Computed values

## Ta2NbSi6 (space group C222)
BLYP results
remark: doubtful: it includes the strain energy of another functional's geometry
energy of mixing ΔE_mix (reference states: TaSi2 and NbSi2, both in space group P6222): -1.187 meV atom⁻¹